Formula & Space group & System & Method & Remark & Surface energy per unit area [J/m2] & measured \\
\hline
tetragonal BaGeP2 & I-42d, #122 & (110) surface plane, film thickness 15.2 Å & PET-OMAD-S (machine-learned potential) & - & 0.51 & - \\
tetragonal ZnCoSrP & P4/nmm, #129 & (101) surface plane, film thickness 3.5 Å & HSE06 & doubtful: it includes the strain energy of another functional's geometry & 0.88 & - \\
hexagonal CaO & P63/mmc, #194 & (10-10) surface plane, film thickness 10.3 Å & MACE-MPA-0 (machine-learned potential) & - & 0.70 & CaO (Fm-3m): mean surface energy 1.37 J/m² (296 K, surface enthalpy from heat of dissolution of powder, heat of solution calorimetry) \\
rhombohedral MoScO2 & R-3m, #166 & (11-20) surface plane, film thickness 10.6 Å & MACE-MPA-0 (machine-learned potential) & - & 0.77 & - \\
monoclinic GaLa3Si & P21/m, #11 & (010) surface plane, film thickness 9.7 Å & PBEsol & - & 0.98 & - \\
trigonal ordered AlP0.5As0.25Sb0.25 & P3m1, #156 & (11-20) surface plane, film thickness 4.0 Å & BEEF-vdW & doubtful: it includes the strain energy of another functional's geometry & 0.57 & - \\
monoclinic Al3Cu2Sr4 & C2/m, #12 & (010) surface plane, film thickness 8.0 Å & LDA & - & 1.01 & - \\
monoclinic Mo4W4Nb3 & C2/m, #12 & (100) surface plane, film thickness 14.3 Å & vdW-DF2 & doubtful: it includes the strain energy of another functional's geometry & 2.75 & - \\
tetragonal MgCaBa6 & I4/mmm, #139 & (100) surface plane, film thickness 12.7 Å & PBEsol & - & 0.38 & - \\
tetragonal Ni4Fe3Mn3 & P4/mmm, #123 & (110) surface plane, film thickness 5.2 Å & HISS & doubtful: it includes the strain energy of another functional's geometry & 0.34 & - \\
Zr4PdAu & P4/mmm & (110) surface, 4.7 Å film & vdW-DF3-opt2 & doubtful: it includes the strain energy of another functional's geometry & 1.86 & - \\
PdAu4Ag3 & I4/mmm & (100) surface, 8.1 Å film & HSE06 & doubtful: it includes the strain energy of another functional's geometry & 0.98 & - \\
tetragonal Pd3CoFe2 & P4/mmm, #123 & (110) surface plane, film thickness 11.2 Å & PBEsol & - & 2.18 & - \\
monoclinic Ti3Pb2O8 & C2/m, #12 & (110) surface plane, film thickness 5.3 Å & r2SCAN+rVV10 & - & 0.83 & - \\
monoclinic In5Ag4 & C2/m, #12 & (100) surface plane, film thickness 5.0 Å & r2SCAN & - & 0.64 & - \\
rhombohedral CrFrSe2 & R3m, #160 & (11-20) surface plane, film thickness 7.7 Å & PBEsol & - & 0.30 & - \\